Computed values

When orthorhombic Mg-Ni-Cd-Zn compound Mg2NiCd2Zn [F222] is calculated with PET-OMat-S (machine-learned potential) (remark: without LO-TO splitting), the ω_max(Γ) is 275 cm-1.
When tetragonal Ge5SnN8 [I-4] is calculated with PET-OMat-S (machine-learned potential) (remark: without LO-TO splitting), the ω_max(Γ) is 808 cm-1.